a-InGaZnO₄, O atom (bonded to 2 Ga and 1 Zn; 2.77 Å from the defect) at an O vacancy holding one H (charge -1; as H on metal; the missing O was bonded to 1 Ga and 2 Zn; nearest metals Zn at 1.9 Å, Ga at 2.0 Å, Zn at 2.1 Å, Ga at 2.6 Å and Zn at 2.9 Å); DFT (r2SCAN) (remark: not checked against measurements; a learned potential made the glass; metals trap two of the electrons, and in HSE06 such forms are almost never as stable as charge +1; includes a lasting rearrangement of the glass; without the cell's charged background, about 0.2 eV higher per unit of positive charge; with the core hole its sign may differ); initial-state O 1s core-level shift (CLS) from the mean O binding energy in the defect-free film 0.09 eV; O 1s binding energy shift in the initial-state approximation, relative to the same atom without the defect 0.20 eV